Computed values

1. Cr3Si-type Mo3Al: RPBE (remark: not checked against measurements) Fermi surface area summed over both spins 20.9 Å⁻², mean Fermi velocity 4.80 ×10⁵ m/s, density of states at the Fermi level 0.459 states/(eV atom)